First-principles data

## orthorhombic BaCu₂SnSe₄(100) (space group Ama2, no. 40)
r²SCAN results
E_vac − E_VBM: 3.76 eV

## rhombohedral Y₆WO₁₂(0001) (space group R3̄, no. 148)
r²SCAN results
E_vac − E_VBM: 6.16 eV

## orthorhombic K₂PdS₂(011) (space group Immm, no. 71)
r2SCAN+rVV10 results
E_vac − E_VBM: 3.43 eV

## trigonal GaThSbO₆(112̄2) (space group P312, no. 149)
r²SCAN results
E_vac − E_VBM: 6.66 eV

## orthorhombic CsTaB₂O₆(010) (space group Pmn2₁, no. 31)
r²SCAN results
E_vac − E_VBM: 6.09 eV

## Y3InS6 (space group Cmc21), (110) surface
r²SCAN results
E_vac − E_VBM: 6.03 eV

## tetragonal KNaLaTaO₅(001) (space group P4/nmm, no. 129)
r²SCAN results
E_vac − E_VBM: 4.62 eV

## orthorhombic CuMg₂AlSe₄(110) (space group Pmn2₁, no. 31)
r2SCAN+rVV10 results
E_vac − E_VBM: 5.39 eV

## monoclinic RbCO₂N₄(113̄) (space group C2/c, no. 15)
r²SCAN results
E_vac − E_VBM: 5.31 eV

## SbAsSe3 (space group Pnma), (001) surface
r2SCAN+rVV10 results
E_vac − E_VBM: 5.32 eV

## SrCaTi2O6 (space group Cmcm), (101) surface
r²SCAN results
E_vac − E_VBM: 6.59 eV

## triclinic LiMoS₂(101) (space group P1̄, no. 2)
r²SCAN results
E_vac − E_VBM: 4.50 eV

## triclinic Rb₂Li₂GeO₄(101) (space group P1̄, no. 2)
r2SCAN+rVV10 results
E_vac − E_VBM: 4.21 eV

## rhombohedral SnSb₂Te₄(0001) (space group R3̄m, no. 166)
r2SCAN+rVV10 results
E_vac − E_VBM: 5.07 eV

## rock-salt LaN(100) (space group Fm3̄m, no. 225)
r²SCAN results
E_vac − E_VBM: 2.97 eV

## Li2Zn3Ti6O16 (space group P21), (10-1) surface
r²SCAN results
E_vac − E_VBM: 7.20 eV

## Ga2AlN3 (space group Imm2), (010) surface
r2SCAN+rVV10 results
E_vac − E_VBM: 6.08 eV

## rhombohedral Pr₆MoO₁₂(213̄1) (space group R3̄, no. 148)
r²SCAN results
remark: 4f levels left out
E_vac − E_VBM: 5.51 eV

## Cs2CdSnTe4 (space group I-42m), (110) surface
r²SCAN results
E_vac − E_VBM: 3.32 eV

## HfSnO4 (space group P2/c), (11-1) surface
r²SCAN results
E_vac − E_VBM: 7.20 eV

## NaGaTe2 (space group I4/mcm), (110) surface
r2SCAN+rVV10 results
E_vac − E_VBM: 3.99 eV

## orthorhombic InSbTe(001) (space group Pnma, no. 62)
r2SCAN+rVV10 results
E_vac − E_VBM: 5.40 eV

## double perovskite La₂NiOsO₆(111)
r²SCAN results
E_vac − E_VBM: 4.35 eV

## rhombohedral Ca₄RuO₆(112̄0) (space group R3̄c, no. 167)
r²SCAN results
E_vac − E_VBM: 2.84 eV